Calculated properties

| crystal | symmetry | system | functional | result | observed |
|---|---|---|---|---|---|
| NiRhCuAl | Pmm2 | (110) surface, 4.3 Å film | PBEsol | density of states N(E) averaged over approximately EF ± 0.2 eV 1.006 states/eV per atom | - |
| WC-type NbN | P-6m2 | (11-20) surface, t_film = 10.3 Å | LDA | density of states N(E) averaged over approximately EF ± 0.2 eV 0.445 states/eV per atom | - |
| VWC | Pmn21 | - | PET-OMAD-S (machine-learned potential) | bulk modulus K 277 GPa | - |
| Sn₂ZrGeO₈ | I-4 | - | r²SCAN | calculated Eg 2.90 eV | - |
| Hf5Al2C3 | R-3m | - | SevenNet-l3i5 (machine-learned potential) | Voigt–Reuss–Hill shear modulus 73.51 GPa; E_Hill 187.9 GPa; elastic constant C11 254.3 GPa; elastic constant C12 100.6 GPa; elastic constant C13 90.61 GPa; elastic constant C33 208.1 GPa | - |
| MgO | - | (10-10) film, ~12 Å thick | PBE | ionization potential 5.30 eV | - |
| PdCoPt₆Si₈ | Pm | - | PBE | density of states N(E) averaged over approximately EF ± 0.4 eV 0.253 states/eV per atom | - |
| ordered Cd₀.₅Zn₀.₅S | P6₃mc | (10-10) surface, t_film = 6.9 Å | HSE06 | electron affinity χ 3.90 eV | - |
| Ta₂O₅ | Cmmm | (010) surface, t_film = 19.7 Å | PBE0@PBE | ionization potential 7.24 eV | - |
| Ru | - | (0001) surface, t_film = 10.6 Å | PET-MAD-S 1.6 (machine-learned potential) | specific surface energy 2.75 J/m^2 | - |
| wurtzite AlN | P63mc | (11-20) surface, 7.8 Å film | HSE06@PBE | calculated Eg 4.01 eV | bulk AlN (2H, P63mc): band gap = 6.2 eV (300 K) |
| Al₄YN₅ | I4/m | - | LDA | directionally averaged hole effective mass (harmonic mean) 0.467 m_e | - |